orthorhombic AuInP$_2$ (No. 20) / DFT (r2SCAN) / mass per unit volume: 5.48 g cm⁻³ / decomposition energy (negative if stable): 95 meV atom⁻¹ / crystal binding energy relative to isolated atoms: 3.32 eV/atom
cubic CsF$_6$GeNa (No. 216) / DFT (r2SCAN) / mass per unit volume: 3.72 g cm⁻³ / decomposition energy (negative if stable): 54 meV atom⁻¹ / crystal binding energy relative to isolated atoms: 4.13 eV/atom
tetragonal O$_4$TiV (No. 109) / DFT (PBE) / mass per unit volume: 4.34 g cm⁻³ / decomposition energy (negative if stable): 41 meV atom⁻¹ / crystal binding energy relative to isolated atoms: 6.52 eV/atom / total density of states (TDOS) at E$_F$: 0.30 per eV per atom
orthorhombic As$_3$KMn$_2$Zn$_2$ (No. 51) / DFT (r2SCAN) / mass per unit volume: 4.78 g cm⁻³ / decomposition energy (negative if stable): 11 meV atom⁻¹ / crystal binding energy relative to isolated atoms: 2.84 eV/atom
RbZnIn2P3 (P3m1) / DFT (r2SCAN) / mass per unit volume: 4.39 g cm⁻³ / decomposition energy (negative if stable): 5 meV atom⁻¹ / crystal binding energy relative to isolated atoms: 2.90 eV/atom
orthorhombic Ca$_2$CrO$_3$ (No. 71) / r2SCAN+U / mass per unit volume: 3.90 g cm⁻³
monoclinic F$_7$RbSrTh (No. 11) / DFT (r2SCAN) / mass per unit volume: 5.31 g cm⁻³ / crystal binding energy relative to isolated atoms: 5.56 eV/atom
hexagonal CuNa$_2$P (No. 194) / DFT (r2SCAN) / mass per unit volume: 3.22 g cm⁻³ / decomposition energy (negative if stable): 129 meV atom⁻¹ / crystal binding energy relative to isolated atoms: 2.70 eV/atom
rhombohedral nickel monoxide (NiO) (No. 166) / r2SCAN+U / mass per unit volume: 6.76 g cm⁻³ / decomposition energy (negative if stable): 17 meV atom⁻¹; vs observed: NiO (cubic, Fm-3m): density 6.67 g/cm³ (298 K)
cubic CoIrTi$_6$ (No. 200) / DFT (PBE) / mass per unit volume: 7.28 g cm⁻³ / decomposition energy (negative if stable): 45 meV atom⁻¹ / crystal binding energy relative to isolated atoms: 5.86 eV/atom / total density of states (TDOS) at E$_F$: 1.56 per eV per atom
monoclinic La$_3$Mo$_7$Nb$_3$S$_{23}$ (No. 12) / r2SCAN+rVV10 / mass per unit volume: 5.06 g cm⁻³ / crystal binding energy relative to isolated atoms: 5.43 eV/atom / total density of states (TDOS) at E$_F$: 0.08 per eV per atom
triclinic CoFeKO$_4$ (No. 1) / r2SCAN+U / mass per unit volume: 3.61 g cm⁻³
tetragonal Ba$_2$Cl$_6$Mg (No. 87) / r2SCAN+rVV10 / mass per unit volume: 3.69 g cm⁻³ / decomposition energy (negative if stable): 35 meV atom⁻¹ / crystal binding energy relative to isolated atoms: 4.30 eV/atom
Pt2ZrAl (P63/mmc) / DFT (PBE) / mass per unit volume: 12.10 g cm⁻³ / decomposition energy (negative if stable): -68 meV atom⁻¹ / crystal binding energy relative to isolated atoms: 6.31 eV/atom / total density of states (TDOS) at E$_F$: 0.63 per eV per atom
tetragonal CoHfN (No. 129) / DFT (r2SCAN) / mass per unit volume: 11.85 g cm⁻³ / crystal binding energy relative to isolated atoms: 6.55 eV/atom / total density of states (TDOS) at E$_F$: 0.31 per eV per atom
orthorhombic CaCdSb$_2$ (No. 44) / r2SCAN+rVV10 / mass per unit volume: 6.03 g cm⁻³ / decomposition energy (negative if stable): 27 meV atom⁻¹ / crystal binding energy relative to isolated atoms: 2.90 eV/atom / total density of states (TDOS) at E$_F$: 0.11 per eV per atom